Computed values

crystal & symmetry & case & functional & calculated widest band gap in the vicinity of the Fermi level [eV] & calculated E$_{gap}$ (HOMO-LUMO) [eV] & measured \\
\hline
Hf$_{2}$Pt$_{2}$AlSb & Fdd2 & Hf-site Ta, substituted fraction x = 1/8 & hybrid DFT (HSE06) & 1.340 & 0.000 & - \\
15R-SiC & R3m & Mn substituting for Si (site 2 of 5), 1 in 20 & DFT (r2SCAN) & 0.515 & 0.000 & undoped SiC (15R, R3m): band gap = 3.0 eV (indirect) \\